DFT results

Crystal, Space group, Theory, Remark, Result
CdSbAt, P21/m, r2SCAN+rVV10, -, 44 component of the elastic stiffness tensor in Voigt notation 15.0 GPa; 55 component of the elastic stiffness tensor in Voigt notation 7.6 GPa; 66 component of the elastic stiffness tensor in Voigt notation 7.0 GPa; 15 component of the elastic stiffness tensor in Voigt notation -6.5 GPa; 25 component of the elastic stiffness tensor in Voigt notation -3.6 GPa; 35 component of the elastic stiffness tensor in Voigt notation -4.4 GPa
Hg3Ta2(SO4)F10, Fdd2, r2SCAN+rVV10, -, 44 component of the elastic stiffness tensor in Voigt notation 4.5 GPa; 55 component of the elastic stiffness tensor in Voigt notation 9.8 GPa; 66 component of the elastic stiffness tensor in Voigt notation 27.0 GPa
C12H12FNO3, P-1, r2SCAN+rVV10, -, 44 component of the elastic stiffness tensor in Voigt notation 13.4 GPa; 55 component of the elastic stiffness tensor in Voigt notation 10.3 GPa; 66 component of the elastic stiffness tensor in Voigt notation 5.5 GPa; 14 component of the elastic stiffness tensor in Voigt notation 4.0 GPa; 15 component of the elastic stiffness tensor in Voigt notation -2.2 GPa; 16 component of the elastic stiffness tensor in Voigt notation -2.0 GPa
MgNY3, R-3c, r²SCAN, -, 11 component of the elastic stiffness tensor in Voigt notation 144 GPa; 12 component of the elastic stiffness tensor in Voigt notation 37.6 GPa; 13 component of the elastic stiffness tensor in Voigt notation 34.7 GPa; 33 component of the elastic stiffness tensor in Voigt notation 150 GPa; 44 component of the elastic stiffness tensor in Voigt notation 49.2 GPa; 14 component of the elastic stiffness tensor in Voigt notation 8.1 GPa
LaNiSb, P63mc, r²SCAN, -, 11 component of the elastic stiffness tensor in Voigt notation 142 GPa; 12 component of the elastic stiffness tensor in Voigt notation 90.0 GPa; 13 component of the elastic stiffness tensor in Voigt notation 57.4 GPa; 33 component of the elastic stiffness tensor in Voigt notation 107 GPa; 44 component of the elastic stiffness tensor in Voigt notation 44.5 GPa
B2CCo2Gd, I4/mmm, r²SCAN, -, 11 component of the elastic stiffness tensor in Voigt notation 299 GPa; 12 component of the elastic stiffness tensor in Voigt notation 149 GPa; 13 component of the elastic stiffness tensor in Voigt notation 119 GPa; 33 component of the elastic stiffness tensor in Voigt notation 302 GPa; 44 component of the elastic stiffness tensor in Voigt notation 64.6 GPa; 66 component of the elastic stiffness tensor in Voigt notation 150 GPa
GeSc8Se3Te4, R-3m, r²SCAN, -, 11 component of the elastic stiffness tensor in Voigt notation 132 GPa; 12 component of the elastic stiffness tensor in Voigt notation 40.3 GPa; 13 component of the elastic stiffness tensor in Voigt notation 51.7 GPa; 33 component of the elastic stiffness tensor in Voigt notation 125 GPa; 44 component of the elastic stiffness tensor in Voigt notation 58.4 GPa; 14 component of the elastic stiffness tensor in Voigt notation -18.7 GPa
FeMnP2, Pmn21, r²SCAN, -, 44 component of the elastic stiffness tensor in Voigt notation 118 GPa; 55 component of the elastic stiffness tensor in Voigt notation 105 GPa; 66 component of the elastic stiffness tensor in Voigt notation 127 GPa
C6H5NO7PbS, P-1, r2SCAN+rVV10, -, 11 component of the elastic stiffness tensor in Voigt notation 31.7 GPa; 12 component of the elastic stiffness tensor in Voigt notation 16.2 GPa; 13 component of the elastic stiffness tensor in Voigt notation 25.5 GPa; 22 component of the elastic stiffness tensor in Voigt notation 38.7 GPa; 23 component of the elastic stiffness tensor in Voigt notation 18.3 GPa; 33 component of the elastic stiffness tensor in Voigt notation 54.0 GPa
AuBPdPt, R3m, r²SCAN, -, 11 component of the elastic stiffness tensor in Voigt notation 201 GPa; 12 component of the elastic stiffness tensor in Voigt notation 129 GPa; 13 component of the elastic stiffness tensor in Voigt notation 162 GPa; 33 component of the elastic stiffness tensor in Voigt notation 238 GPa; 44 component of the elastic stiffness tensor in Voigt notation 58.1 GPa; 14 component of the elastic stiffness tensor in Voigt notation 0.4 GPa
F8SnZn3, Cm, r²SCAN, elastically unstable, 46 component of the elastic stiffness tensor in Voigt notation 3.5 GPa
Mg2CuAuAs2, Pm, r²SCAN, -, 44 component of the elastic stiffness tensor in Voigt notation 25.2 GPa; 55 component of the elastic stiffness tensor in Voigt notation 24.8 GPa; 66 component of the elastic stiffness tensor in Voigt notation 33.5 GPa; 15 component of the elastic stiffness tensor in Voigt notation -13.0 GPa; 25 component of the elastic stiffness tensor in Voigt notation 13.4 GPa; 35 component of the elastic stiffness tensor in Voigt notation 1.1 GPa